Simulation summary

r²SCAN run on Ba3Lu4O9 (space group R32, #155), +2% biaxial strain parallel to (0001) finished: (0001) out-of-plane strain = -0.935 %
r²SCAN+D3(BJ) run on ordered GaSe0.75S0.25 (space group P63mc, #186), +1.2% biaxial strain parallel to (0001) finished: (0001) out-of-plane strain = -0.698 %
r²SCAN run on ordered Ga0.5Al1.5PBi (space group R3m, #160), +0.75% biaxial strain parallel to (0001) finished: (0001) out-of-plane strain = -0.359 %
r²SCAN run on Al6N5P (space group P31m, #157), +2.4% biaxial strain parallel to (0001) finished: (0001) out-of-plane strain = -1.328 %